Compound; Space group; Theory; Result
Pd5Pt2Cu; Immm, #71; DFT (r2SCAN); N(EF) with SOC 1.38 per eV per atom
CaPt3Ge2; P6/mmm, #191; DFT (r2SCAN); N(EF) with SOC 0.60 per eV per atom
La3Ir2PdSn3; P-62m, #189; DFT (r2SCAN); N(EF) with SOC 0.42 per eV per atom
Sc2IrPt; P4/mmm, #123; DFT (r2SCAN); "N(EF) with SOC 0.43 per eV per atom; cohesive energy with SOC 6.06 eV/atom"
Sc2Au; P-62m, #189; DFT (r2SCAN); N(EF) with SOC 0.59 per eV per atom
Mg2RhPt3Si4; P-4m2; DFT (r2SCAN); "N(EF) with SOC 0.32 per eV per atom; cohesive energy with SOC 4.98 eV/atom"
Mg8IrCu2; C2/m, #12; DFT (r2SCAN); "N(EF) with SOC 0.34 per eV per atom; cohesive energy with SOC 2.65 eV/atom"
AuSn2Te; R3m, #160; r2SCAN+rVV10; N(EF) with SOC 0.39 per eV per atom
HgPdIr2O6; Cmmm, #65; DFT (r2SCAN); N(EF) with SOC 0.30 per eV per atom
CdTlSb; Pnma, #62; r2SCAN+rVV10; N(EF) with SOC 0.016 per eV per atom
SrPt2ZnGa2; P-3m1; DFT (r2SCAN); N(EF) with SOC 0.39 per eV per atom
ScTaPd14; P4/mmm; DFT (r2SCAN); N(EF) with SOC 0.89 per eV per atom
RuPd2Pt2; R-3m, #166; DFT (r2SCAN); N(EF) with SOC 1.39 per eV per atom
HfCoNiPt; Pmmm, #47; DFT (r2SCAN); "N(EF) with SOC 0.31 per eV per atom; cohesive energy with SOC 5.71 eV/atom"
PaRuPt2; P4/mmm, #123; DFT (r2SCAN); N(EF) with SOC 0.83 per eV per atom
HfCu5Zn7; Imm2, #44; DFT (r2SCAN); "N(EF) with SOC 0.42 per eV per atom; cohesive energy with SOC 2.89 eV/atom"